Computed values

a-In-Zn-O (cation ratio In:Zn = 5:1), In atom (bonded to 6 O at 2.10 to 2.23 Å), quenched structure 4, no defects by r²SCAN with semicore states (remark: such values missed their lab check, which had only other elements; a learned potential made the glass; the sign means little, as η is near 1) -> ¹¹⁵In nuclear quadrupole coupling constant (C_Q) -107 MHz
a-In-Zn-O (cation ratio In:Zn = 2:1), In atom (bonded to 5 O at 2.10 to 2.18 Å), quenched structure 4, no defects by r²SCAN with semicore states (remark: such values missed their lab check, which had only other elements; a learned potential made the glass) -> ¹¹⁵In nuclear quadrupole coupling constant (C_Q) -154 MHz